Calculated properties

Q: What does HSE06 give for Hg at the Ga position in Y-Ir-Ga compound Y$_{5}$Ir$_{2}$Ga in #69 (substituted fraction x = 1/4)?
A: The DOS near E$_{F}$ (about ±0.4 eV) is 0.747 states/eV per atom.